Calculated properties

compound & method & length of the breaking C-H bond in the transition state [Å] & imaginary frequency of the transition state (magnitude, rigid slab) [cm⁻¹] & transition-state net Bader charge of the adsorbate [e] & ZPVE correction to the forward barrier height [eV] \\
\hline
dissociation of adsorbed CH₂C(CH₂)O into adsorbed CH₂C(CH)O and H on Cu(111) & rev-vdW-DF2 & 1.88 & 962 & -1.02 & -0.19 \\
reaction Ir(C2H4)2(Cp)* → Ir(cyclo[CCHCHCHCH])(C2H4)2* + H* on Al/Ir-terminated IrAl(110) & rev-vdW-DF2 & 1.47 & 486 & -0.06 & -0.15 \\
the reaction (CH3)3CNH2* → CH3C(CH2)(CH3)NH2* + H* on Mo(110) & rev-vdW-DF2 & 1.54 & 1059 & -0.35 & -0.17 \\
CHNH* → CNH* + H* on N/Ti-terminated TiN(100) & rev-vdW-DF2 & 1.83 & 606 & -0.65 & -0.14 \\